{"formula": "KO2Sc (0001) surface", "sg": "R-3m, No. 166", "case": "terminated by half a plane of K, with O beneath, from the bulk band edges", "xc": "hybrid DFT (HSE06)", "remark": "The ionisation energy lies outside the usual range, so it may be wrong; The electron affinity lies outside the usual range, so it may be wrong", "IP [eV]": 1.64}
{"formula": "Ba2Se3Zn (100) surface", "sg": "Pnma, No. 62", "case": "Ba-terminated, with Se, half a plane of Ba, Se, Zn and Se beneath, from the bulk band edges", "xc": "hybrid DFT (HSE06)", "IP [eV]": 3.33}
{"formula": "Ge2La6S14Zn (11-20) surface", "sg": "P3, No. 143", "case": "La-terminated, with LaS beneath, from the bulk band edges", "xc": "DFT (r2SCAN)", "IP [eV]": 4.53}
{"formula": "CaO6SrTi2 (100) surface", "sg": "Pmc21, No. 26", "case": "CaO-terminated, with O beneath, from the bulk band edges", "xc": "DFT (r2SCAN)", "IP [eV]": 4.43}
{"formula": "CoMgO12P4 (001) surface", "sg": "C2/c, No. 15", "case": "O-terminated, with O and O beneath, from the bulk band edges", "xc": "r2SCAN+U", "IP [eV]": 8.67}
{"formula": "BaCaCr2O8 (0001) surface", "sg": "P-3m1, No. 164", "case": "terminated by half a plane of Ba, with O beneath, from the bulk band edges", "xc": "DFT (r2SCAN)", "IP [eV]": 6.02}
{"formula": "cesium lead fluorocarbonate (CsPb(CO3)F)", "sg": "P-6m2, No. 187", "case": "(0001) facet, CsF-terminated, with PbCO3 beneath, from the bulk band edges", "xc": "DFT (r2SCAN)", "IP [eV]": 3.49}
{"formula": "alpha-trimagnesium dibismuthide (0001) surface", "sg": "P-3m1, No. 164", "case": "terminated by half a plane of Mg, with Bi beneath, from the bulk band edges", "xc": "hybrid DFT (HSE06)", "IP [eV]": 3.79}
{"formula": "AsCaNaO4 (010) surface", "sg": "Pnma, No. 62", "case": "terminated by half a plane of Na, with O beneath, from the bulk band edges", "xc": "hybrid DFT (HSE06)", "IP [eV]": 7.27}
{"formula": "dirubidium trisulfide (Rb2S3)", "sg": "Cmc21, No. 36", "case": "(110) facet, Rb-terminated, with S and S beneath, from the bulk band edges", "xc": "r2SCAN+rVV10", "IP [eV]": 3.76}
{"formula": "K2Mn(SO4)2·2H2O", "sg": "P-1", "case": "(103) surface, ending in O4H over OH, from the bulk band edges", "xc": "hybrid DFT (HSE06)", "IP [eV]": 6.84}
{"formula": "iron(III) sulfate fluoride (Fe(SO4)F)", "sg": "C2/c, No. 15", "case": "(10-1) facet, O-terminated, with FeSO2F beneath, from the bulk band edges", "xc": "hybrid DFT (HSE06)", "IP [eV]": 9.85}
{"formula": "orthorhombic silicon diarsenide (010) surface", "case": "As-terminated, with 2 As beneath, from the bulk band edges", "xc": "hybrid DFT (HSE06)", "IP [eV]": 5.28}
{"formula": "Ag2InGaTe2Se2", "sg": "C2", "case": "(110) surface, ending in Ag over Te, from the bulk band edges", "xc": "hybrid DFT (HSE06)", "IP [eV]": 5.58}
{"formula": "C20H12Cd3N14S6 (001) surface", "sg": "P-1, No. 2", "case": "terminated by S (out of NS), with 2 H (out of H2N), C, 2 C, N (out of H2N), CN, H, N (out of NS) and Cd beneath, from the bulk band edges", "xc": "hybrid DFT (HSE06)", "IP [eV]": 6.99}
{"formula": "nickel(II) selenite (NiSeO3)", "sg": "Pnma, No. 62", "case": "(001) facet, O-terminated, with 2 O beneath, from the bulk band edges", "xc": "r2SCAN+U", "IP [eV]": 6.60}